* Sc2CoAl4Ge2 (scandium cobalt aluminum germanide) in I4/mmm, No. 139: DFT-r2SCAN T_c assuming an effective Coulomb repulsion μ* of 0.10 0.00 K, T_c assuming an effective Coulomb repulsion μ* of 0.16 0.00 K
* SrPtSi (strontium platinum silicide) in P213, No. 198: DFT-r2SCAN T_c assuming an effective Coulomb repulsion μ* of 0.10 0.00 K, T_c assuming an effective Coulomb repulsion μ* of 0.16 0.00 K
* CaZnSi in P63/mmc: DFT-r2SCAN T_c assuming an effective Coulomb repulsion μ* of 0.10 0.00 K, T_c assuming an effective Coulomb repulsion μ* of 0.16 0.00 K
* ScNi4Cd intermetallic in F-43m, No. 216: DFT-r2SCAN T_c assuming an effective Coulomb repulsion μ* of 0.10 0.00 K, T_c assuming an effective Coulomb repulsion μ* of 0.16 0.00 K
* TaW in Fd-3m: DFT-r2SCAN T_c assuming an effective Coulomb repulsion μ* of 0.10 0.65 K, T_c assuming an effective Coulomb repulsion μ* of 0.16 0.00 K